DFT results

1. amorphous In-Ga-Zn oxide (In:Ga:Zn = 2:1:3), O atom (bonded to 1 In and 3 Zn at 1.97 to 2.21 Å), defect-free, quenched sample 3: HSE06 on r2SCAN geometries (remark: such values missed their lab check; a learned potential made the glass) quadrupole coupling C_Q of ¹⁷O -3.66 MHz